A (110) slab of tetragonal dizinc titanate (terminated by half a layer of Zn over O) was studied in r2SCAN, where its outer atoms move out from slab middle (Zn) equals -0.72 Å.

A (100) slab of Fe$_{5}$CoGe$_{6}$ [P2/m, no. 10] (terminated by half a layer of Fe over FeGe$_{3}$) was studied in r2SCAN, where its outer atoms move out from slab middle (Fe) equals -0.22 Å.

The (001) surface plane of barium silver nitride (Ba8AgN2) [C2/m] (outermost layer a half-occupied layer of Ag, subsurface 3 Ba) was studied in r2SCAN+rVV10, where its outer atoms move out from slab middle (Ag) equals 0.18 Å.

Within r2SCAN, a (010) slab of Sr$_{6}$Co(CN$_{2}$)$_{2}$N$_{3}$ [P2$_{1}$2$_{1}$2, no. 18] (terminated by half a layer of N over C) is found to have an outer atoms move out from slab middle (N) of -0.54 Å.

Within r2SCAN, a (110) slab of Zn$_{2}$Ge$_{3}$O$_{8}$ [P4$_{3}$32, no. 212] (terminated by half a layer of Ge$_{2}$O$_{4}$ over 2 O) is found to have an outer atoms move out from slab middle (Ge) of -0.18 Å.

A (01-12) slab of Sc$_{4}$PdPt$_{2}$ [R-3m, no. 166] (terminated by half a layer of Pd over 2 Sc) was studied in r2SCAN, where its outer atoms move out from slab middle (Pd) equals -0.38 Å.

A (10-10) slab of hexagonal MnNiGe (terminated by half a layer of Mn over NiGe) was studied in r2SCAN, where its outer atoms move out from slab middle (Mn) equals -0.23 Å.

A (11-20) slab of Pr$_{3}$NbO$_{4}$Cl$_{6}$ [P6$_{3}$/m, no. 176] (terminated by Cl (out of OCl) over Cl, Cl, Cl (out of PrCl), Pr (out of PrCl), Pr, O (out of OCl) and OCl) was studied in r2SCAN, where its outer atoms move out from slab middle (Cl) equals 0.29 Å.

The (100) surface of Ta2Si [Pnma] (ending in half a plane of Si over Ta) was studied in r2SCAN, where its outer atoms move out from slab middle (Si) equals -0.07 Å.

A (001) slab of K$_{2}$CdPb [Cmcm, no. 63] (terminated by half a layer of Cd over K$_{2}$Pb) was studied in r2SCAN, where its outer atoms move out from slab middle (Cd) equals -0.43 Å.

Within r2SCAN, a (11-20) slab of MgPdO$_{3}$ [R3c, no. 161] (terminated by O over 2 O) is found to have an outer atoms move out from slab middle (O) of -0.06 Å.

A (100) slab of Ca$_{3}$MnFe$_{2}$O$_{8}$ [P2$_{1}$, no. 4] (terminated by 2 O over O) was studied in r2SCAN+U, where its outer atoms move out from slab middle (O) equals -0.32 Å.